DFT results

With AMSET (on r2SCAN's bands), we obtain for CdSiN<sub>2</sub> (space group No. 33) a photodiode electron mobility μ<sub>n</sub> of 214.8 cm²/Vs and a photodiode hole mobility μ<sub>h</sub> of 34.4 cm²/Vs.
Calculations on ZrSnTe<sub>4</sub> (space group No. 36) (wavelength: 620, thickness: 100, diameter: 5, bias: 1.2, gap: HSE06, bands: hse06) with AMSET (on HSE06's bands) yield a photodiode electron mobility μ<sub>n</sub> of 123.1 cm²/Vs and a photodiode hole mobility μ<sub>h</sub> of 156.6 cm²/Vs.
With AMSET (on r2SCAN's bands), we obtain for Ba6BiP3 (space group Pmn21) (wavelength: 355, thickness: 2000, diameter: 50, bias: 3, gap: HSE06, bands: semilocal) a photodiode electron mobility μ<sub>n</sub> of 45.3 cm²/Vs and a photodiode hole mobility μ<sub>h</sub> of 0.5 cm²/Vs.
With AMSET (on HSE06's bands), we obtain for MgCdGe<sub>2</sub>P<sub>4</sub> (space group No. 82) (wavelength: 213, thickness: 1200, diameter: 40, bias: 3, gap: HSE06, bands: hse06) a photodiode electron mobility μ<sub>n</sub> of 534.5 cm²/Vs and a photodiode hole mobility μ<sub>h</sub> of 240.6 cm²/Vs.
Calculations on Ca<sub>5</sub>TaN<sub>5</sub> (space group No. 57) with AMSET (on r2SCAN's bands) yield a photodiode electron mobility μ<sub>n</sub> of 76.8 cm²/Vs and a photodiode hole mobility μ<sub>h</sub> of 2.1 cm²/Vs.
With AMSET (on r2SCAN's bands), we obtain for Na3AgO2 (space group Ibam) (wavelength: 248, thickness: 2000, diameter: 50, bias: 3, gap: HSE06, bands: semilocal) a photodiode electron mobility μ<sub>n</sub> of 35.9 cm²/Vs and a photodiode hole mobility μ<sub>h</sub> of 20.0 cm²/Vs.
Calculations on BaZn(BO<sub>3</sub>)F (space group No. 174) with AMSET (on r2SCAN's bands) yield a photodiode electron mobility μ<sub>n</sub> of 19.6 cm²/Vs and a photodiode hole mobility μ<sub>h</sub> of 1.5 cm²/Vs.
With AMSET (on r2SCAN's bands), we obtain for Ba2TeF2 (space group I4/mmm) a photodiode electron mobility μ<sub>n</sub> of 8.7 cm²/Vs and a photodiode hole mobility μ<sub>h</sub> of 5.8 cm²/Vs.
With AMSET (on r2SCAN's bands), we obtain for Ba<sub>4</sub>Ge<sub>2</sub>Te<sub>5</sub>Se<sub>3</sub> (space group No. 1) a photodiode electron mobility μ<sub>n</sub> of 14.1 cm²/Vs and a photodiode hole mobility μ<sub>h</sub> of 19.8 cm²/Vs.
Calculations on spinel mercury indium sulfide with AMSET (on r2SCAN's bands) yield a photodiode electron mobility μ<sub>n</sub> of 392.9 cm²/Vs and a photodiode hole mobility μ<sub>h</sub> of 9.3 cm²/Vs.
With AMSET (on r2SCAN's bands), we obtain for AgBiP<sub>2</sub>Se<sub>6</sub> (space group No. 148) a photodiode electron mobility μ<sub>n</sub> of 9.4 cm²/Vs and a photodiode hole mobility μ<sub>h</sub> of 4.1 cm²/Vs.
Calculations on Cs<sub>2</sub>Se<sub>3</sub> (space group No. 36) with AMSET (on r2SCAN's bands) yield a photodiode electron mobility μ<sub>n</sub> of 16.3 cm²/Vs and a photodiode hole mobility μ<sub>h</sub> of 0.9 cm²/Vs.